## rhombohedral ordered OsGe0.25Si0.75 [No. 146]
SevenNet-l3i5 (machine-learned potential) results
B_0: 163 GPa

## tetragonal Sc2SnSe4 [No. 119]
PET-MAD-S 1.6 (machine-learned potential) results
B_0: 57 GPa

## wurtzite aluminum arsenide
LDA results
B_0: 75 GPa
measured: AlAs (zincblende, F-43m): bulk modulus = 77 GPa

## orthorhombic ordered Sc0.6Al0.4N [No. 71]
MACE-MPA-0 (machine-learned potential) results
B_0: 218 GPa